Simulation summary

At the HSE06@PBE level, the (111) face of vacancy-ordered double perovskite Rb$_2$SnBr$_6$ (12.3 Å slab) shows a CBM depth below vacuum of 4.58 eV.
According to r2SCAN, the (11-20) face of rhombohedral MgS$_2$ (space group R-3m) (9.8 Å slab) has a CBM depth below vacuum of 3.73 eV.
At the rVV10 level, the (110) face of rutile-type SiO$_2$ (14.8 Å slab) shows a CBM depth below vacuum of 4.21 eV. When SiO2 (phase not stated) is measured, the electron affinity is 0.9 eV.
According to HSE06@PBE, a sheet of MoO3-II (space group P21/m) (2 layers) has a CBM depth below vacuum of 6.29 eV. As measured, MoO3 (Pnma) has an electron affinity of 6.4 eV.
At the PBE level, the (001) face of monoclinic YNbO$_4$ (space group P2/c) (10.6 Å slab) shows a CBM depth below vacuum of 3.74 eV.
At the PBEsol level, the (001) face of orthorhombic SiGe (space group Pmma) (11.2 Å thick hydrogen-passivated film) shows a CBM depth below vacuum of 3.73 eV.
At the HSE06@PBE level, the (11-20) surface of BaSrF4 (space group R-3m) (8.6 Å film) shows a CBM depth below vacuum of 0.79 eV.
According to PBE, the (100) face of monoclinic Te$_8$S (space group C2) (7.4 Å slab) has a CBM depth below vacuum of 3.87 eV.
According to PBE+D3, a sheet of BN has a CBM depth below vacuum of 1.39 eV.
At the HSE06@PBE level, the (110) surface of SnSe2 (space group I-42d) (17.8 Å film) shows a CBM depth below vacuum of 4.79 eV. In the lab, SnSe2 (P-3m1) shows an electron affinity of 5.18 eV (n-type).
According to r2SCAN, the (10-10) face of hexagonal KSnAs (space group P6$_3$mc) (7.1 Å slab) has a CBM depth below vacuum of 2.73 eV.
According to PBEsol, the (10-10) face of trigonal LuF$_3$ (space group P-3m1) (6.7 Å slab) has a CBM depth below vacuum of 2.14 eV.